First-principles data

## Pd3Pt3Pb14 (R3m)
r2SCAN-L results
near-Fermi-level density of states (DOS, window half-width ≈ 0.4 eV): 0.505 states/eV per atom

## rhombohedral AgIn3Sn2S8 (R3m), Pb substituting for Sn (Pb_Sn) (6-fold site), 1 out of 4
DFT-PBEsol results
near-Fermi-level density of states (DOS, window half-width ≈ 0.4 eV): 0.111 states/eV per atom